DFT results

tetragonal Ir10NiPt (space group I4/mmm, #139)
functional: vdW-DF-cx
volume: 14 Å³ per atom

hexagonal SrLiSb (space group P-6m2, #187)
functional: DFT-PBEsol
elastic Debye temperature: 257.4 K